Computed values

## reaction TaCp2N* → TaCpN* + (Cp)* on N-terminated ε-TaN(10-11)
rev-vdW-DF2 results
stretched Ta-C bond length in the TS geometry (bond breaking): 3.29 angstrom
magnitude of the imaginary vibrational wavenumber at the saddle point, slab kept rigid: 2 cm-1
net Bader charge on the adsorbate in the activated complex: -1.45 e
ΔZPE‡ (forward): -0.01 eV